First-principles data

r2SCAN predicts that calcium zinc germanide (Ca3Zn2Ge2) in C2/m, No. 12 has a mean Bader charge (Ca) of 1.36 e, a mean Bader charge (Zn) of -0.54 e and a mean Bader charge (Ge) of -1.50 e.
r2SCAN predicts that Mg2Rh5AlSi2 in P4/mbm has a mean Bader charge (Mg) of 1.64 e, a mean Bader charge (Rh) of -1.40 e, a mean Bader charge (Al) of 1.79 e and a mean Bader charge (Si) of 0.96 e.
r2SCAN gives BaNb10SiO19 in P63 a mean Bader charge (Ba) of 1.64 e, a mean Bader charge (Nb) of 2.01 e, a mean Bader charge (Si) of 3.33 e and a mean Bader charge (O) of -1.32 e.
r2SCAN predicts that the Cr-Pt compound Cr3Pt in Pm-3n, No. 223 has a mean Bader charge (Cr) of 0.62 e and a mean Bader charge (Pt) of -1.87 e.
r2SCAN+rVV10 predicts that rubidium silver sulfide (Rb3AgS2) in Ibam, No. 72 has a mean Bader charge (Rb) of 0.78 e, a mean Bader charge (Ag) of 0.14 e and a mean Bader charge (S) of -1.25 e.
r2SCAN predicts that Sc12ZnAl3 in P4/mmm has a mean Bader charge (Sc) of 0.93 e, a mean Bader charge (Zn) of -2.33 e and a mean Bader charge (Al) of -2.38 e.
r2SCAN gives the Mn-Cu-Sn compound MnCu5Sn2 in P4/mmm, No. 123 a mean Bader charge (Mn) of 0.61 e, a mean Bader charge (Cu) of -0.14 e and a mean Bader charge (Sn) of 0.06 e.
r2SCAN+U predicts that cobalt manganese ruthenium oxide (CoMnRuO6) in P4_2nm, No. 102 has a mean Bader charge (Co) of 1.59 e, a mean Bader charge (Mn) of 2.03 e, a mean Bader charge (Ru) of 2.09 e and a mean Bader charge (O) of -0.95 e.
r2SCAN predicts that Pd6Ag2S in Fm-3m has a mean Bader charge (Pd) of -0.02 e, a mean Bader charge (Ag) of 0.17 e and a mean Bader charge (S) of -0.22 e.
r2SCAN predicts that lanthanum niobium iridium germanide (La2NbIr3Ge4) in P-4m2, No. 115 has a mean Bader charge (La) of 1.60 e, a mean Bader charge (Nb) of 1.03 e, a mean Bader charge (Ir) of -1.31 e and a mean Bader charge (Ge) of -0.08 e.
r2SCAN gives Ba2CuGa3Sn4 in P-4m2 a mean Bader charge (Ba) of 1.27 e, a mean Bader charge (Cu) of -0.32 e, a mean Bader charge (Ga) of -0.24 e and a mean Bader charge (Sn) of -0.38 e.
r2SCAN+rVV10 gives barium tin bromide (Ba2SnBr) in C2/m, No. 12 a mean Bader charge (Ba) of 1.26 e, a mean Bader charge (Sn) of -1.62 e and a mean Bader charge (Br) of -0.89 e.
r2SCAN predicts that La2CeSi2 in P4/mbm has a mean Bader charge (La) of 1.16 e, a mean Bader charge (Ce) of 0.74 e and a mean Bader charge (Si) of -1.53 e.
r2SCAN predicts that rubidium thallium rhodium fluoride (Rb2TlRhF6) in Fm-3m, No. 225 has a mean Bader charge (Rb) of 0.92 e, a mean Bader charge (Tl) of 0.93 e, a mean Bader charge (Rh) of 1.62 e and a mean Bader charge (F) of -0.73 e.
r2SCAN predicts that the Sr-Cu-Ag compound Sr4Cu3Ag in Pmm2, No. 25 has a mean Bader charge (Sr) of 1.23 e, a mean Bader charge (Cu) of -1.19 e and a mean Bader charge (Ag) of -1.35 e.
r2SCAN+U gives magnesium manganese oxide (MgMnO4) in C222_1, No. 20 a mean Bader charge (Mg) of 1.78 e, a mean Bader charge (Mn) of 2.06 e and a mean Bader charge (O) of -0.96 e.
r2SCAN predicts that lithium tungsten oxide (Li4WO5) in P-1, No. 2 has a mean Bader charge (Li) of 0.90 e, a mean Bader charge (W) of 3.09 e and a mean Bader charge (O) of -1.34 e.
r2SCAN+U gives cesium cobalt fluoride (CsCo2F6) in I4_1/amd, No. 141 a mean Bader charge (Cs) of 0.95 e, a mean Bader charge (Co) of 1.81 e and a mean Bader charge (F) of -0.76 e.
r2SCAN predicts that the Mg-Cu compound Mg4Cu3 in P6/mmm, No. 191 has a mean Bader charge (Cu) of -1.23 e.
r2SCAN predicts that Y8Ga3Se4S in R-3m, No. 166 has a mean Bader charge (Y) of 1.70 e, a mean Bader charge (Ga) of -1.98 e, a mean Bader charge (Se) of -1.52 e and a mean Bader charge (S) of -1.61 e.
r2SCAN predicts that the La-Ir-Ga compound La2Ir5Ga4 in Fmmm, No. 69 has a mean Bader charge (La) of 1.68 e, a mean Bader charge (Ir) of -1.03 e and a mean Bader charge (Ga) of 0.45 e.
r2SCAN+U gives Ca2WMoO6 in P21/c a mean Bader charge (Ca) of 1.60 e, a mean Bader charge (W) of 2.84 e, a mean Bader charge (Mo) of 1.98 e and a mean Bader charge (O) of -1.34 e.
r2SCAN gives actinium uranium oxide (Ac6UO12) in R-3, No. 148 a mean Bader charge (Ac) of 2.26 e, a mean Bader charge (U) of 2.94 e and a mean Bader charge (O) of -1.37 e.
r2SCAN predicts that copper antimonide (Cu11Sb3) in Amm2, No. 38 has a mean Bader charge (Cu) of 0.02 e and a mean Bader charge (Sb) of -0.07 e.
r2SCAN gives Y2MgRh4P3 in P-4m2 a mean Bader charge (Y) of 1.78 e, a mean Bader charge (Mg) of 1.59 e, a mean Bader charge (Rh) of -0.78 e and a mean Bader charge (P) of -0.68 e.
r2SCAN+rVV10 gives sodium lanthanum erbium telluride (Na3LaEr2Te6) in C2/m, No. 12 a mean Bader charge (Na) of 0.85 e, a mean Bader charge (La) of 1.74 e, a mean Bader charge (Er) of 1.81 e and a mean Bader charge (Te) of -1.32 e.
r2SCAN gives LaY5Sc2 in Pbam a mean Bader charge (La) of -0.34 e, a mean Bader charge (Y) of 0.21 e and a mean Bader charge (Sc) of -0.21 e.
r2SCAN gives Sr2Au6GaSi in R-3m a mean Bader charge (Sr) of 1.50 e, a mean Bader charge (Au) of -0.81 e, a mean Bader charge (Ga) of 0.59 e and a mean Bader charge (Si) of 1.26 e.
r2SCAN+rVV10 gives rubidium potassium indium chloride (RbKIn2Cl8) in I-4, No. 82 a mean Bader charge (Rb) of 0.87 e, a mean Bader charge (K) of 0.88 e, a mean Bader charge (In) of 1.71 e and a mean Bader charge (Cl) of -0.65 e.
r2SCAN predicts that zirconium vanadium silver nitride (Zr2VAgN) in P4/mmm, No. 123 has a mean Bader charge (Zr) of 1.51 e, a mean Bader charge (V) of 0.73 e, a mean Bader charge (Ag) of -1.71 e and a mean Bader charge (N) of -2.03 e.
r2SCAN predicts that V6PtAu in Pm-3 has a mean Bader charge (V) of 0.73 e, a mean Bader charge (Pt) of -2.30 e and a mean Bader charge (Au) of -2.05 e.
r2SCAN+rVV10 predicts that C7H4Ag3O5P in P2_1/c, No. 14 has a mean Bader charge (Ag) of 0.66 e, a mean Bader charge (H) of 0.08 e, a mean Bader charge (C) of 0.12 e, a mean Bader charge (P) of 3.66 e and a mean Bader charge (O) of -1.37 e.